DFT results

Ca1 H6 O16 S4 (P-1)
functional: r²SCAN+rVV10
rms vibrational amplitude of S in the a direction at 298 K: 0.146 Å
r.m.s. amplitude of vibration of sulfur parallel to the b axis at 298 K: 0.122 Å
rms vibrational amplitude of sulfur in the c direction at 298 K: 0.159 Å
rms vibrational amplitude of O in the a direction at 298 K: 0.182 Å
r.m.s. amplitude of vibration of oxygen parallel to the b axis at 298 K: 0.165 Å
rms vibrational amplitude of oxygen in the c direction at 298 K: 0.191 Å